DFT results

Task: estimate the DFT (PBEsol) result for CrPdPt2 (P4/mmm).
Answer: density of states within about 0.4 eV of the Fermi energy 1.131 states/eV per atom, electron spin polarization in an energy window around E_F 56.96 % and largest on-site spin moment 2.659 μ_B

Q: What does r2SCAN meta-GGA give for the Cd5SSe4 (1 0 0) surface (I-4m2) (4.3 Å slab)?
A: The computed bandgap energy is 2.27 eV.

Task: estimate the DFT (PBEsol) result for a thin film exposing the (100) face of EuFSbZn (~8 Å thick) (remark: doubtful: the gap is so narrow that the bands may be crossed or inverted).
Answer: computed bandgap energy 0.07 eV

Q: What does HSE06 hybrid DFT give for InAlS2 (Ima2)?
A: The conduction-band effective mass is 0.33 m0.

Q: What does DFT (PBEsol) give for HfMg2Sc3 (P4/mmm)?
A: The density of states within about 0.4 eV of the Fermi energy is 1.117 states/eV per atom.

Q: What does r2SCAN meta-GGA give for neutral antisite gold on the zinc sublattice (AuZn) in AuY2Zn (Fm-3m) (32-atom supercell, referenced to the pure elements)?
A: The energy of formation is -1.12 eV.

Q: What does DFT (PBEsol) give for the Ge2SeTe (11-20) surface (R3m) (6.1 Å slab)?
A: The ionization energy is 4.78 eV.

Task: estimate the r²SCAN+rVV10 result for the CuNi2Zr (1 0 0) surface (I4/mmm) (3.8 Å slab).
Answer: density of states within about 0.2 eV of the Fermi energy 1.045 states/eV per atom

Q: What does DFT (PBEsol) give for the BiMoO4 (0 1 0) surface (Pnc2) (5.4 Å slab)?
A: The net spin moment is 0.00 Bohr magnetons per atom.

Q: What does DFT (PBEsol) give for lanthanum-site molybdenum (MoLa) (site 1 of 2) in La2O9W2 (P-1) (1 of 4 replaced)?
A: The net spin magnetization integrated over the cell is 3 μ_B and the largest on-site spin moment is 1.588 μ_B.

Task: estimate the DFT (PBEsol) result for the MnNi5Zn6 (0 0 1) surface (Immm) (16.9 Å slab).
Answer: mean nearest-neighbour distance 2.459 Å, film thickness measured between the outermost atomic centers 15.29 Å and shortest interatomic distance d_min 2.394 Å

Task: estimate the HISS result for F4MgMn (C2/c) (remark: doubtful).
Answer: hole effective mass m_h* harmonically averaged over directions 4.093 m0